At the rev-vdW-DF2 level, CH3OH(ads) → CH3O(ads) + H(ads) on acetylacetonate-covered Ru(0001) (2.5 ligands/nm²) (1.59 nm² cell, acac: acetylacetonate) (remark: this method missed its lab check on clean surfaces' barriers; any barrier to entering the layer is left out) shows an energy of the transition state relative to the gas-phase reactant of -0.23 eV.
According to rev-vdW-DF2, the loss of one H atom from adsorbed HCOOH to the Mo(110) surface, leaving HCOO* and H*, at a N(CH3)2 precoverage of 4.5 per nm² (1.12 nm² cell) (remark: this method missed its lab check on clean surfaces' barriers; the barrier may be too high, as the path starts above the reactants' lowest state; the layer rearranges into a higher form than its reference, and a lower one may exist; any barrier to entering the layer is left out) has an energy of the transition state relative to the gas-phase reactant of -0.54 eV.